crystal & system & method & remark & transition level above valence band of 4H-SiC (+1/-1) [eV] & transition level below conduction band of 4H-SiC (+1/-1) [eV] & transition level above valence band of amorphous SiO2 (+1/-1) [eV] & transition level below conduction band of amorphous SiO2 (+1/-1) [eV] \\
\hline
interstitial H near the SiO₂/4H-SiC interfaces on both polar faces (model 3) & 1.7 Å into the 4H-SiC from interface 1, the Si face, (0001), of 4H-SiC against SiO2, bonded to 1 C at charge +1, bonded to 3 Si at charge -1 & HSE06 & one site in one model; this method missed its lab check & 1.95 & 1.18 & 4.45 & 3.02 \\